First-principles data

(101)-oriented alpha-cristobalite SiO2 with 4.9 Q3 Si-OH surface sites per nm², band of the bend of CH bonded to two C and Hf (the 5th highest in wavenumber of 5 such; 3 modes per cell) at the reacting site before the step O-Hf(C5H5)(OH)2* + H2O → O-Hf(OH)3* + CpH (earlier: HfCp(NMe2)3 binds at O-H and loses NMe2 as HNMe2, then H2O replaces the grafted group's NMe2 with OH, releasing HNMe2 (twice)), simulation cell of 1.6 nm² by r2SCAN+rVV10 (remark: such values missed their lab check in r2SCAN+rVV10) → harmonic wave number of the lowest-energy mode in the band 809 cm⁻¹, position of the band's highest-lying mode in the harmonic approximation 825 cm⁻¹
surface-hydroxylated α-Al2O3(0001) with bridge-bonded OH at an areal density of 15.3 nm⁻², band of the O-H stretch of hydrogen-bonded OH bonded to two Al (the higher in wavenumber of 2 such; 2 modes per cell) at the reacting site after the step O-H* + MoOCl4 → O-MoOCl3* + HCl, simulation cell of 1.4 nm² by r2SCAN+rVV10 (remark: such values missed their lab check in r2SCAN+rVV10; the product may have lower forms) → harmonic wave number of the lowest-energy mode in the band 3718 cm⁻¹, position of the band's highest-lying mode in the harmonic approximation 3725 cm⁻¹, band position in the harmonic approximation with the electric vector perpendicular to the surface 3719 cm⁻¹, infrared absorption wavenumber (harmonic approx., in-plane field) 3724 cm⁻¹
Si(100)-(2×1):H with one H bonded to each Si of every dimer, band of the rock of CH3 bonded to C (mixed with the skeletal bend at C bonded to two C and O; 8 modes per cell) at the reacting site after the step Si-H* + Ir(acac)3 → Si-Ir(acac)2* + Hacac, simulation cell of 1.2 nm² by r2SCAN+rVV10 (remark: the product may have lower forms) → harmonic wave number of the lowest-energy mode in the band 1023 cm⁻¹, position of the band's highest-lying mode in the harmonic approximation 1046 cm⁻¹